At the r2SCAN+rVV10 level, Rb3Bi2NpTe6 (C2/m) shows a volume of 38.5 Å³ per atom.
At the r2SCAN+rVV10 level, Ba2SmInSe5 (Cmc21) shows an elastic constant (C44) of 19.6 GPa, an elastic constant (C55) of 34.1 GPa and an elastic constant (C66) of 25.4 GPa.